First-principles data

GeRu4Si3 (R3) by MACE-MPA-0 (machine-learned potential) => volume 13.6 Å³ per atom
BiHgPSr2 (P2_1/m) by DFT (r2SCAN) => volume 33.0 Å³ per atom
P3Ti7 (P6_3mc) by DFT (r2SCAN) => volume 15.2 Å³ per atom
YTiTaO6 (yttrium titanium tantalum oxide) (P4_2nm) by PET-OMat-S (machine-learned potential) => volume 12.4 Å³ per atom
FeHf3Rh2 (P4/mmm) by DFT (PBEsol) => volume 16.3 Å³ per atom
Cs2Sr2PAs (P4mm) by hybrid DFT (HSE06) => volume 40.4 Å³ per atom
Cu2Sb2SnSr (P-3m1) by DFT-LDA => volume 23.3 Å³ per atom
Ca2Ni6Cu3Ag (Imm2), -0.75% uniaxial strain along [001] by SOGGA => volume 13.9 Å³ per atom